Simulation summary

lone Ni ad-atom on Al(111) by r²SCAN+rVV10 -> shortest distance to an Al atom at the most stable adsorption site 2.22 Å, had at the global-minimum site (zero at the clean surface's outermost atom) 1.37 Å, abs(ms) of the adatom from Hirshfeld partitioning, lowest-energy adsorption site 0.00 Bohr magnetons, ΔE_hcp-fcc -0.017 eV